Formula; Symmetry; Method; Remark; Result
hafnium niobium carbide (HfNb₂C₃); P3̄m1; LDA; -; N(E) within ~0.4 eV of EF 0.306 states/eV per atom
Mg2Cd2S3Te; P3m1; GGA-PBEsol; without LO-TO splitting; highest-frequency Γ mode without LO–TO splitting 342 cm⁻¹